DFT results

According to MACE-MPA-0 (machine-learned potential), the (010) face of Al5In [C2/m] (film thickness 13.6 Å) has a surface energy σ of 0.87 J/m². At the vdW-DF level, InS4Tl3 [I422] shows a highest zone-center phonon frequency of the computed cell of 264.6 cm⁻¹. At the DFT-r2SCAN level, the neutral Na vacancy (V_Na) (10-fold site) in HgNa4P2 [R-3m] (28 atoms/cell) (remark: doubtful) shows a total magnetization of the cell of 0.994 Bohr magnetons. According to PBE+D3(BJ), neutral antisite W on the Ta sublattice (W_Ta) in S2Se2TaW [P3m1] (24 atoms/cell) has a mean outward relaxation of the nearest neighbours around the defect of -0.029 Å and a maximum host-atom displacement of 0.046 Å. At the DFT-PBEsol level, LaS3Sc2 [Immm] shows an average distance from Sc to its 6 nearest neighbors of 2.650 Å. At the DFT (LDA) level, K2NiF4-type F4K2Mn shows a largest single-site spin moment (m_max) of 4.857 Bohr magnetons. Experiment gives it an ordered moment of 4.54 μB (K2NiF4 type, single crystal, for Mn, 4.2 K, neutron scattering). At the DFT (LDA) level, a neutral O vacancy (next to 2 Ir) in Ba2IrO4 [I4/mmm] (35-atom cell, from the pure elements) shows a formation energy of 3.66 eV. At the DFT-PBE level, the (110) surface of Co2ZnSn [P4/mmm] (4.3 Å film) shows an electronic density of states near the Fermi level (within about 0.2 eV) of 1.311 states/eV per atom, a spin polarization around the Fermi energy of -65.86 % and a largest single-site spin moment (m_max) of 1.364 Bohr magnetons. According to DFT-r2SCAN, the (100) face of AsCu2 [P4/nmm] (film thickness 3.8 Å) has a mean distance to the closest neighbouring atom of 2.418 Å, an extent of the slab's atomic coordinates along the surface normal of 2.443 Å and a smallest interatomic separation of 2.413 Å. At the DFT-PBE level, In substituting for Pt (next to 3 S, 1 Se and 2 Te) in Pt3TeS3Se2 [Cm] (1 in 9) (remark: doubtful: it includes the strain energy of another functional's geometry) shows a substitution energy E_sub of 0.15 eV. According to DFT-r2SCAN, a neutral Co vacancy in SrCo2As2 [I4/mmm] (25-atom cell, from the pure elements) (remark: doubtful: it includes the strain energy of another functional's geometry) has a formation energy of 0.36 eV. According to DFT-PBEsol, the (110) face of zinc-blende CdO (film thickness 5.4 Å) has an ionization potential of 5.58 eV.